[DFT-r2SCAN] Ta3Ir4Zn (P4/mmm): mean Bader basin volume (Ta) = 12.5 Å³, mean Bader basin volume (Ir) = 18.7 Å³, mean Bader basin volume (Zn) = 10.2 Å³
[DFT-r2SCAN] La3Nb8O24 (C2/m): electrons per atom (filled shells, O 2p) = 4.8, band centre from the Fermi level (filled shells, O 2p) = -5.15 eV